Ca3InAl (space group Cmcm)
functional: r2SCAN
ħω_p: 4.58 eV
Fermi-surface rms average of vF: 7.16 ×10⁵ m/s
ρ·λ: 18.3 ×10⁻¹⁶ Ω m²
minimum unscreened plasma frequency: 4.57 eV
largest principal plasma frequency: 4.59 eV
ρλ along the most favorable axis: 17.2 ×10⁻¹⁶ Ω m²

Zr6PdSn2 (space group P-62m)
functional: r2SCAN
ħω_p: 3.65 eV
Fermi-surface rms average of vF: 3.87 ×10⁵ m/s
ρ·λ: 14.6 ×10⁻¹⁶ Ω m²
minimum unscreened plasma frequency: 2.09 eV
largest principal plasma frequency: 5.59 eV
ρλ along the most favorable axis: 6.45 ×10⁻¹⁶ Ω m²

CeYPt2 (space group Amm2)
functional: r2SCAN
ħω_p: 3.48 eV
Fermi-surface rms average of vF: 3.44 ×10⁵ m/s
ρ·λ: 16.0 ×10⁻¹⁶ Ω m²
minimum unscreened plasma frequency: 2.79 eV
largest principal plasma frequency: 3.91 eV
ρλ along the most favorable axis: 12.9 ×10⁻¹⁶ Ω m²

Ce3Hf2ZrP6 (space group C2/m)
functional: r2SCAN
ħω_p: 3.49 eV
Fermi-surface rms average of vF: 3.89 ×10⁵ m/s
ρ·λ: 19.7 ×10⁻¹⁶ Ω m²
minimum unscreened plasma frequency: 2.99 eV
largest principal plasma frequency: 3.77 eV
ρλ along the most favorable axis: 16.9 ×10⁻¹⁶ Ω m²

ZrTa4S8 (space group P63/mmc)
functional: r2SCAN
ħω_p: 0.49 eV
Fermi-surface rms average of vF: 1.59 ×10⁵ m/s
ρ·λ: 450 ×10⁻¹⁶ Ω m²
minimum unscreened plasma frequency: 0.49 eV
largest principal plasma frequency: 0.51 eV
ρλ along the most favorable axis: 391 ×10⁻¹⁶ Ω m²

GdAg2Si2 (space group I4/mmm)
functional: r2SCAN
ħω_p: 4.14 eV
Fermi-surface rms average of vF: 7.81 ×10⁵ m/s
ρ·λ: 23.0 ×10⁻¹⁶ Ω m²
minimum unscreened plasma frequency: 3.85 eV
largest principal plasma frequency: 4.28 eV
ρλ along the most favorable axis: 22.7 ×10⁻¹⁶ Ω m²

Rh3IrZn4 (space group P4/mmm)
functional: r2SCAN
ħω_p: 7.03 eV
Fermi-surface rms average of vF: 7.10 ×10⁵ m/s
ρ·λ: 7.63 ×10⁻¹⁶ Ω m²
minimum unscreened plasma frequency: 6.31 eV
largest principal plasma frequency: 7.36 eV
ρλ along the most favorable axis: 6.79 ×10⁻¹⁶ Ω m²

HfCl3 (hafnium trichloride) (space group P63/mcm)
functional: r²SCAN+rVV10
ħω_p: 3.16 eV
Fermi-surface rms average of vF: 7.16 ×10⁵ m/s
ρ·λ: 58.6 ×10⁻¹⁶ Ω m²
minimum unscreened plasma frequency: 0.36 eV
largest principal plasma frequency: 5.44 eV
ρλ along the most favorable axis: 21.7 ×10⁻¹⁶ Ω m²

Pt5Cu2In (space group Pbam)
functional: r2SCAN
ħω_p: 4.07 eV
Fermi-surface rms average of vF: 4.36 ×10⁵ m/s
ρ·λ: 14.3 ×10⁻¹⁶ Ω m²
minimum unscreened plasma frequency: 3.87 eV
largest principal plasma frequency: 4.22 eV
ρλ along the most favorable axis: 13.2 ×10⁻¹⁶ Ω m²

Pd4Pt5Sn4 (space group I4/m)
functional: r2SCAN
ħω_p: 3.73 eV
Fermi-surface rms average of vF: 4.79 ×10⁵ m/s
ρ·λ: 18.1 ×10⁻¹⁶ Ω m²
minimum unscreened plasma frequency: 3.59 eV
largest principal plasma frequency: 3.99 eV
ρλ along the most favorable axis: 15.1 ×10⁻¹⁶ Ω m²

Sr3Cu4Zn4 (space group Immm)
functional: r2SCAN
ħω_p: 4.75 eV
Fermi-surface rms average of vF: 5.93 ×10⁵ m/s
ρ·λ: 14.0 ×10⁻¹⁶ Ω m²
minimum unscreened plasma frequency: 4.47 eV
largest principal plasma frequency: 5.08 eV
ρλ along the most favorable axis: 12.1 ×10⁻¹⁶ Ω m²

CaCoGe3 (space group Cmmm)
functional: r2SCAN
ħω_p: 3.16 eV
Fermi-surface rms average of vF: 3.95 ×10⁵ m/s
ρ·λ: 21.0 ×10⁻¹⁶ Ω m²
minimum unscreened plasma frequency: 2.82 eV
largest principal plasma frequency: 3.40 eV
ρλ along the most favorable axis: 18.7 ×10⁻¹⁶ Ω m²

HfRh4Zn3 (space group P4/mmm)
functional: r2SCAN
ħω_p: 4.53 eV
Fermi-surface rms average of vF: 5.88 ×10⁵ m/s
ρ·λ: 14.5 ×10⁻¹⁶ Ω m²
minimum unscreened plasma frequency: 4.28 eV
largest principal plasma frequency: 4.65 eV
ρλ along the most favorable axis: 13.7 ×10⁻¹⁶ Ω m²

Mg2PdPt (space group Fm-3m)
functional: r2SCAN
ħω_p: 7.05 eV
Fermi-surface rms average of vF: 9.48 ×10⁵ m/s
ρ·λ: 9.81 ×10⁻¹⁶ Ω m²

CeCoSi2 (space group Cmcm)
functional: r2SCAN
ħω_p: 2.72 eV
Fermi-surface rms average of vF: 2.42 ×10⁵ m/s
ρ·λ: 17.7 ×10⁻¹⁶ Ω m²
minimum unscreened plasma frequency: 1.41 eV
largest principal plasma frequency: 3.36 eV
ρλ along the most favorable axis: 12.1 ×10⁻¹⁶ Ω m²

Sr3Y4S8 (space group C2/m)
functional: r²SCAN+rVV10
ħω_p: 3.38 eV
Fermi-surface rms average of vF: 6.82 ×10⁵ m/s
ρ·λ: 29.6 ×10⁻¹⁶ Ω m²
minimum unscreened plasma frequency: 3.08 eV
largest principal plasma frequency: 3.61 eV
ρλ along the most favorable axis: 26.2 ×10⁻¹⁶ Ω m²

UPtSn (space group F-43m)
functional: r2SCAN
ħω_p: 0.59 eV
Fermi-surface rms average of vF: 1.19 ×10⁵ m/s
ρ·λ: 246 ×10⁻¹⁶ Ω m²

EuScIn6 (space group P4/mmm)
functional: r2SCAN
ħω_p: 4.29 eV
Fermi-surface rms average of vF: 5.85 ×10⁵ m/s
ρ·λ: 17.3 ×10⁻¹⁶ Ω m²
minimum unscreened plasma frequency: 4.28 eV
largest principal plasma frequency: 4.31 eV
ρλ along the most favorable axis: 17.1 ×10⁻¹⁶ Ω m²

Ba2ZrTaS6 (space group P21/c)
functional: r2SCAN
ħω_p: 3.12 eV
Fermi-surface rms average of vF: 6.30 ×10⁵ m/s
ρ·λ: 31.8 ×10⁻¹⁶ Ω m²
minimum unscreened plasma frequency: 3.08 eV
largest principal plasma frequency: 3.17 eV
ρλ along the most favorable axis: 31.3 ×10⁻¹⁶ Ω m²

La6IrPt5 (space group C2/m)
functional: r2SCAN
ħω_p: 4.54 eV
Fermi-surface rms average of vF: 6.43 ×10⁵ m/s
ρ·λ: 16.5 ×10⁻¹⁶ Ω m²
minimum unscreened plasma frequency: 4.30 eV
largest principal plasma frequency: 4.71 eV
ρλ along the most favorable axis: 15.7 ×10⁻¹⁶ Ω m²

KPb2OsO6 (space group P21/c)
functional: r2SCAN
ħω_p: 1.22 eV
Fermi-surface rms average of vF: 2.28 ×10⁵ m/s
ρ·λ: 80.1 ×10⁻¹⁶ Ω m²
minimum unscreened plasma frequency: 1.05 eV
largest principal plasma frequency: 1.48 eV
ρλ along the most favorable axis: 55.9 ×10⁻¹⁶ Ω m²

WMnB (space group Pnma)
functional: r2SCAN
ħω_p: 2.78 eV
Fermi-surface rms average of vF: 3.21 ×10⁵ m/s
ρ·λ: 22.0 ×10⁻¹⁶ Ω m²
minimum unscreened plasma frequency: 2.64 eV
largest principal plasma frequency: 2.86 eV
ρλ along the most favorable axis: 18.9 ×10⁻¹⁶ Ω m²

Pd5AuSn3 (space group P63/mcm)
functional: r2SCAN
ħω_p: 4.41 eV
Fermi-surface rms average of vF: 6.66 ×10⁵ m/s
ρ·λ: 18.1 ×10⁻¹⁶ Ω m²
minimum unscreened plasma frequency: 4.31 eV
largest principal plasma frequency: 4.61 eV
ρλ along the most favorable axis: 15.5 ×10⁻¹⁶ Ω m²

Au2Zn8Ga (space group C2/m)
functional: r2SCAN
ħω_p: 7.65 eV
Fermi-surface rms average of vF: 11.3 ×10⁵ m/s
ρ·λ: 9.93 ×10⁻¹⁶ Ω m²
minimum unscreened plasma frequency: 6.41 eV
largest principal plasma frequency: 8.25 eV
ρλ along the most favorable axis: 8.74 ×10⁻¹⁶ Ω m²

Ca2Mn3CuGe4 (space group P-4m2)
functional: r2SCAN
ħω_p: 2.43 eV
Fermi-surface rms average of vF: 4.12 ×10⁵ m/s
ρ·λ: 40.0 ×10⁻¹⁶ Ω m²
minimum unscreened plasma frequency: 1.30 eV
largest principal plasma frequency: 2.83 eV
ρλ along the most favorable axis: 30.6 ×10⁻¹⁶ Ω m²

Cu2Au5Zn (space group I4/mmm)
functional: r2SCAN
ħω_p: 7.46 eV
Fermi-surface rms average of vF: 10.9 ×10⁵ m/s
ρ·λ: 9.97 ×10⁻¹⁶ Ω m²
minimum unscreened plasma frequency: 7.44 eV
largest principal plasma frequency: 7.52 eV
ρλ along the most favorable axis: 9.84 ×10⁻¹⁶ Ω m²

V6Mo (space group R-3)
functional: r2SCAN
ħω_p: 5.72 eV
Fermi-surface rms average of vF: 3.55 ×10⁵ m/s
ρ·λ: 6.04 ×10⁻¹⁶ Ω m²
minimum unscreened plasma frequency: 5.50 eV
largest principal plasma frequency: 5.82 eV
ρλ along the most favorable axis: 5.99 ×10⁻¹⁶ Ω m²

CaAgGa2 (space group Pnma)
functional: r2SCAN
ħω_p: 3.88 eV
Fermi-surface rms average of vF: 5.84 ×10⁵ m/s
ρ·λ: 20.3 ×10⁻¹⁶ Ω m²
minimum unscreened plasma frequency: 3.07 eV
largest principal plasma frequency: 5.01 eV
ρλ along the most favorable axis: 12.0 ×10⁻¹⁶ Ω m²

Ba2RhCuSb2 (space group P-6m2)
functional: r²SCAN+rVV10
ħω_p: 3.68 eV
Fermi-surface rms average of vF: 4.86 ×10⁵ m/s
ρ·λ: 19.7 ×10⁻¹⁶ Ω m²
minimum unscreened plasma frequency: 0.45 eV
largest principal plasma frequency: 4.49 eV
ρλ along the most favorable axis: 13.3 ×10⁻¹⁶ Ω m²

Sr2Pd4AgGe3 (space group P-4m2)
functional: r2SCAN
ħω_p: 4.60 eV
Fermi-surface rms average of vF: 6.00 ×10⁵ m/s
ρ·λ: 14.3 ×10⁻¹⁶ Ω m²
minimum unscreened plasma frequency: 3.44 eV
largest principal plasma frequency: 5.08 eV
ρλ along the most favorable axis: 11.6 ×10⁻¹⁶ Ω m²

Sr3Fe2ZrO9 (space group P-3m1)
functional: r²SCAN+U
ħω_p: 1.43 eV
Fermi-surface rms average of vF: 4.01 ×10⁵ m/s
ρ·λ: 106 ×10⁻¹⁶ Ω m²
minimum unscreened plasma frequency: 1.32 eV
largest principal plasma frequency: 1.48 eV
ρλ along the most favorable axis: 99.0 ×10⁻¹⁶ Ω m²

HfMnZn17 (space group R3m)
functional: r2SCAN
ħω_p: 3.79 eV
Fermi-surface rms average of vF: 6.06 ×10⁵ m/s
ρ·λ: 22.3 ×10⁻¹⁶ Ω m²
minimum unscreened plasma frequency: 3.62 eV
largest principal plasma frequency: 4.11 eV
ρλ along the most favorable axis: 20.0 ×10⁻¹⁶ Ω m²